First-principles data

formula, system, functional, remark, result
Mn substituting for Ni at the Σ9 (221)[1-10] symmetric tilt grain boundary in CsCl-type NiAl, areal solute density 1/0.74 nm⁻², r2SCAN, not checked against measurements, "E_seg at the most stable segregation site, relative to a substitutional site in bulk NiAl (negative if bound) -0.57 eV"
Ru on Al sites at the coincidence-matched bcc Ta(110)/NiAl(110) interface, "solute coverage 1 atom per 0.70 nm², 2:3 coincidence cell, 0° rotation, Ta strained 0.1% and 0.1%", r2SCAN, "not checked against measurements; an idealized interface, with no sites tried inside the Ta", "E_seg at the most stable segregation site, relative to a substitutional site in bulk NiAl (negative if bound) -1.13 eV"
Si substituting for Ni at the metastable form of the coincidence interface of NiAl(110) with N-terminated wurtzite AlN(000-1), "areal solute density 1/0.93 nm⁻², commensurate 8:11 surface cells, θ = 12.4°, ε(AlN) = 3.7%, -2.7%", r2SCAN, "not checked against measurements; an idealized interface, with no sites tried inside the AlN; the clean interface may be only metastable", "E_seg at the most stable segregation site, relative to a substitutional site in bulk NiAl (negative if bound) -2.69 eV"
Mn substituting for Ni at the coincidence interface of NiAl(110) with Si-terminated 3C-SiC(111), "substituting for Ni 0.4 Å from the interface plane, one solute atom per 1.16 nm², matched at 10:14 surface cells, rotated by 10.9°, SiC strained by 1.4% and -0.6%", r2SCAN, "not checked against measurements; an idealized interface, with no sites tried inside the SiC", "solute segregation energy, referenced to a substitutional site in bulk NiAl (negative values favour segregation) -1.02 eV"